orthorhombic AuCd3Sr2 (Imm2, no. 44) / WC / DOS within ~0.2 eV of EF: 0.674 states/eV per atom
triclinic As2Cd2O7 (P-1, no. 2) / r2SCAN / harmonic average of the effective mass of holes over crystal directions: 1.722 m0 / median optical transition energy: 9.637 eV